First-principles data

monoclinic Ba2Ir3O10(20-1) slab in C2/m, top layer Ba (out of BaO2), then 2 O | r²SCAN | workfunction 4.87 eV
rutile GeO2 in P4_2/mnm, missing Ge atom neighboring substitutional Sb on the Ge site | r²SCAN (remark: the host may rearrange around Sb_Ge–v_Ge(0)) | metastable transition level ε(0/-) measured from the VBM 0.29 eV
Al2CTe in I-42d, neutral Te vacancy, Te-rich | r²SCAN | change in total magnetic moment 0.0 Bohr magnetons
pyrite-type RuTe2, substitutional F on the Te site | HSE | transition level ε(+/0) measured from the VBM 0.74 eV | transition level ε(+/0) measured down from the CBM 0.00 eV
tetragonal BaO2 | r²SCAN | formation energy per atom -2.09 eV per atom [observed: formation enthalpy = -634 kJ/mol (298 K)]
tetragonal MgHgSn2P4 in I-4, substitutional Li on the Hg site | HSE | transition level ε(0/-) measured from the VBM 0.03 eV | transition level ε(0/-) measured down from the CBM 1.32 eV
Ca2Ge3O8 in C2/m, (100) surface, ending in Ca over 4 O, from the bulk band edges | r²SCAN | electron affinity -0.47 eV
rock-salt BaSe in Fm-3m, interstitial Ba, in the growth that favours it most | r2SCAN+rVV10 with HSE06 band edges (remark: further charges may be stable) | energy of defect formation with the Fermi level at the gap centre 1.30 eV
rhombohedral TlLuTe2 in R-3m, substitutional N on the Te site | r2SCAN+rVV10 with HSE06 band edges | transition level ε(0/-) measured from the VBM 0.01 eV | transition level ε(0/-) measured down from the CBM 0.95 eV
monoclinic HfO2 in P21/c, Si on Hf's site next to interstitial Cu | HSE (remark: some electrons of Si_Hf(-2) may be the host's own) | binding energy of the complex for (Si_Hf–Cu_i)^{-} formed from Si_Hf^{2-} + Cu_i^{+} (energy cost of separating the pair) 2.20 eV
rhombohedral Li8PbO6 in R-3, missing O atom | r2SCAN with HSE06 band edges (remark: further charges may be stable) | transition level ε(2+/+) measured from the VBM 2.01 eV | transition level ε(2+/+) measured down from the CBM 2.07 eV | transition level ε(+/0) measured from the VBM 2.21 eV | transition level ε(+/0) measured down from the CBM 1.87 eV
monoclinic Ag2ZrTe3 in P2_1/m | r2SCAN+rVV10 | layer thickness between outermost atomic planes 3.87 Å | monolayer strain on release from the crystal 0.0 % | centre-to-centre layer separation in the crystal 6.82 Å | minimum interlayer atom–atom distance 3.87 Å